HSE06 (relaxed in HSE06) run on substitutional nitrogen impurity (N_O) in amorphous InGaZnO4, at an O site originally bonded to Ga at 1.92 Å, Zn at 2.00 Å, Ga at 2.11 Å, In at 2.25 Å (remark: a learned potential made the glass; not checked against measurements, and a related check on crystals missed; the RPA puts such levels lower in energy; one site in one model) finished: E_CBM - E(-1/+1) = 1.04 eV